DFT results

## Cu2O2Sr [I41/amd, No. 141], -2% strain applied along the [001] axis
r2SCAN+D4 results
energy relative to the unstrained cell: 2.716 meV/atom
uniaxial stress, positive in tension: -3.014 GPa

## C2MgMnO6 [R-3, No. 148]
PBEsol results
largest spin moment on one atom: 4.345 μB

## F4K2OSTe [Cm, No. 8]
r²SCAN results
density: 3.006 g/cm³
mean distance to the nearest neighbour: 2.128 Å
lattice constant b: 5.666 Å
lattice constant c: 5.414 Å
β of the conventional cell: 108.7 °
mean distance from the K site to its first shell of neighbours: 3.041 Å

## In5Sb3Te3 [Pmm2, No. 25]
r²SCAN results
highest zone-centre vibration of the computed cell: 186.1 cm⁻¹

## AlScZn4 [F-43m, No. 216]
r²SCAN results
lowest optical phonon at the zone centre (negative if imaginary): 77.95 cm⁻¹

## B2NP [Pmn21, No. 31]
HSE06 results
volume: 8.5 Å³/atom

## Mo2W [P4/nmm, No. 129], using the TaMo2 cell parameters
LAK results
density of states within about 0.2 eV of the Fermi level: 0.490 states/eV per atom

## In4NP3 [P3m1, No. 156]
r²SCAN results
lowest optical phonon at the zone centre (negative if imaginary): 43.12 cm⁻¹

## AgCuS4SiZn [I-4, No. 82]
HSE03+SOC results
volume: 19.7 Å³/atom

## AsCa4OSb [I4mm, No. 107], biaxially strained by +1.6% in the (100) plane, cell otherwise fixed
HSE06 results
remark: without LO-TO splitting
highest zone-center phonon: 364 cm-1

## GeNaO4Sc [I-4, No. 82]
PBEsol results
remark: without LO-TO splitting
highest zone-center phonon: 812 cm-1

## BaSrCa2Au4Ag4 [C2/m]
PBEsol results
volume: 24.1 Å³/atom